DFT results

Q: What does DFT (PBEsol) give for an In-for-Sn substitution in Nb2CSn MAX phase (1 in 8)?
A: The density of states N(E) averaged over approximately E_F ± 0.4 eV is 0.494 states/eV per atom.

Q: What does DFT (r2SCAN) give for a neutral P vacancy (7-fold site) in Zr2As3P (Pm, #6) (24-atom cell)?
A: The density of states N(E) averaged over approximately E_F ± 0.4 eV is 0.287 states/eV per atom.

Q: What does PBE+D3(BJ) give for a Sn-for-Hf substitution in HfPt2Se3Te3 (P3m1, #156) (1 in 4) (remark: doubtful: the average over energy may be far from the value at the Fermi level itself, and can even change the other way)?
A: The density of states N(E) averaged over approximately E_F ± 0.4 eV is 0.288 states/eV per atom.

Q: What does PBE+D3(BJ) give for Ga4N2PAs (P3m1)?
A: The density of states N(E) averaged over approximately E_F ± 0.4 eV is 0.076 states/eV per atom.

Task: estimate the DFT (r2SCAN) result for Al substituting for Ge in Sn5Ge3 (P-43m) (1 in 12).
Answer: density of states N(E) averaged over approximately E_F ± 0.4 eV 0.101 states/eV per atom

Task: estimate the DFT (r2SCAN) result for a Zn-for-Au substitution in Cd2AuAg (Fm-3m, #225) (12.5% Zn).
Answer: density of states N(E) averaged over approximately E_F ± 0.4 eV 0.252 states/eV per atom

Q: What does DFT (PBEsol) give for TiMoN2 (P-3m1, #164)?
A: The density of states N(E) averaged over approximately E_F ± 0.4 eV is 0.335 states/eV per atom.

Q: What does DFT (r2SCAN) give for Zr12Co2AlInSb2 (P-6)?
A: The density of states N(E) averaged over approximately E_F ± 0.4 eV is 0.859 states/eV per atom.

Q: What does BLYP give for SiSn (P3m1, #156) (remark: doubtful)?
A: The density of states N(E) averaged over approximately E_F ± 0.4 eV is 0.148 states/eV per atom.

Q: What does DFT (PBE) give for a neutral Ni vacancy in Ni2B (I4/mcm) (24-atom cell)?
A: The density of states N(E) averaged over approximately E_F ± 0.4 eV is 0.629 states/eV per atom.

Task: estimate the DFT (PBEsol) result for neutral antisite Ge on the Si sublattice (next to 4 C) in Si2CGe (R3m, #160) (32-atom cell).
Answer: density of states N(E) averaged over approximately E_F ± 0.4 eV 0.205 states/eV per atom

Q: What does PW91 give for Pt substituting for Ru (site 2 of 4) in Ta2NbRu9 (Cmmm) (5.56% Pt)?
A: The density of states N(E) averaged over approximately E_F ± 0.4 eV is 1.054 states/eV per atom.

Q: What does optB88-vdW give for Cl substituting for S in 1T-TaS2 (P-3m1) (1 in 18)?
A: The density of states N(E) averaged over approximately E_F ± 0.4 eV is 0.342 states/eV per atom.

Task: estimate the DFT (PBEsol) result for a Ga-for-Pt substitution in CoPtSi2 (Pmn21, #31) (1 in 8).
Answer: density of states N(E) averaged over approximately E_F ± 0.4 eV 0.293 states/eV per atom

Task: estimate the DFT (r2SCAN) result for an In-for-Pd substitution in Ir2Pd (I4/mmm, #139) (under -0.8% of biaxial strain in the (001) plane, 20% In).
Answer: density of states N(E) averaged over approximately E_F ± 0.4 eV 1.026 states/eV per atom

Task: estimate the AM05 result for a neutral Cu vacancy in RuCuAl4 (P4/mmm) (24-atom cell).
Answer: density of states N(E) averaged over approximately E_F ± 0.4 eV 0.401 states/eV per atom